Calculated properties

BHF adsorbate on Ir(100) by rev-vdW-DF2 (remark: some starts fell apart, so it may be short-lived) => Bader charge on the adsorbate (net) 0.06 e, ΔΦ upon adsorption (1 adsorbate per 1.19 nm²) 0.18 eV, wavenumber of the stiffest harmonic adsorbate mode 2350 1/cm
CH<sub>3</sub>CHI adsorbed on CH<sub>2</sub>CHCHCH<sub>2</sub>-precovered Ru(0001) with 2.0 CH<sub>2</sub>CHCHCH<sub>2</sub> per nm², cell cross-section 1.02 nm^2 by rev-vdW-DF2 (remark: an adsorbed state may be short-lived) => Bader charge on the adsorbate (net) -0.13 e, ΔΦ<sub>ads</sub> 0.08 eV, wavenumber of the stiffest harmonic adsorbate mode 3028 1/cm
SiH3SiHSiH3 adsorbed on Si-terminated C54-TiSi2(111) precovered with 1.7 C6H6 per nm², 1.82 nm² cell by rev-vdW-DF2 (remark: an adsorbate has partly split) => Bader charge on the adsorbate (net) -0.51 e, ΔΦ<sub>ads</sub> 0.12 eV, wavenumber of the stiffest harmonic adsorbate mode 2135 1/cm
atomic H adsorbed on Rh(211) precovered with 5.6 C per nm², 1.07 nm² cell by rev-vdW-DF2 (remark: the layer rearranges into a lower form than its reference) => Bader charge on the adsorbate (net) -0.18 e, ΔΦ<sub>ads</sub> 0.04 eV, wavenumber of the stiffest harmonic adsorbate mode 1168 1/cm